Computed values

With DFT-HSE06, we obtain for Zn2As2O7 (P-3) a theoretical electronic band gap of 2.48 eV. With DFT-r2SCAN, we obtain for Sr₂LaAl₂O₇ (I4/mmm) (remark: the magnetic order is undecided) a maximum on-site magnetic moment of 0.18 μ_B, a magnetization of 0.08 T, an abs((N_↑ − N_↓)/(N_↑ + N_↓)) at EF of 96 % and an energy of the lowest non-ferromagnetic order relative to the ferromagnetic state of 1 meV per magnetic atom. Calculations on MgTa₆Se₃ (I4/mmm) with r²SCAN+rVV10 yield a magnetization M of 0.00 Bohr magnetons per atom. With DFT-r2SCAN, we obtain for CsCuZrSe₃ (Cmcm) a clamped-ion permittivity ε∞ computed with the r2SCAN functional of 8.32. Calculations on Ti₈TaW₁₁N₂₀ (Pm) with DFT-r2SCAN yield a bulk modulus B0 of 361 GPa. With DFT-r2SCAN, we obtain for Rb2Ti(IO3)6 (R-3) a bulk modulus B0 of 28 GPa. Calculations on Ni4Al3Si5 (R3m) with OFR2 yield an atomic volume of 13.4 Å3/atom. With DFT-r2SCAN, we obtain for the (0001) surface of kagome Fe3Sn2 (R-3m) (remark: perhaps lowered by a distortion) a γ_surf of 0.93 J/m². Calculations on spinel ZnSc₂O₄ with r²SCAN0 yield an atomic volume of 11.7 Å3/atom. With r²SCAN+rVV10, we obtain for Rb₂CuZnAlTe₄ (I222) a theoretical electronic band gap of 1.94 eV. Calculations on Ni₇Ge₃ (C2/m) with DFT-r2SCAN yield a crystal density of 9.10 g cm⁻³, an E_hull (compound itself excluded from the hull) of 38 meV per atom, a crystal binding energy relative to isolated atoms of 4.64 eV atom⁻¹ and a DOS at EF of 0.38 per eV per atom. With DFT-HSE06, we obtain for NaBaHfSbO₆ (P4₂/mmc) (remark: without LO-TO splitting) a highest-frequency Γ mode without LO–TO splitting of 850 1/cm. Calculations on Ge3Nb8SiTe16 (P-1) with r²SCAN+rVV10 yield a formation energy per atom of -0.55 eV atom⁻¹. With DFT-r2SCAN, we obtain for LiSiB (P6̄m2) a theoretical electronic band gap of 0.06 eV. Calculations on BeAl₄B₂O₁₀ (Pc) with DFT-r2SCAN yield a crystal density of 3.56 g cm⁻³, an E_hull (compound itself excluded from the hull) of 69 meV per atom and a crystal binding energy relative to isolated atoms of 6.47 eV atom⁻¹. With DFT-r2SCAN, we obtain for claudetite II (As2O3) (P21/c) an εs of 6.6. Experimentally, As2O3 (senarmontite type, Fd-3m) has a static permittivity of 3.3.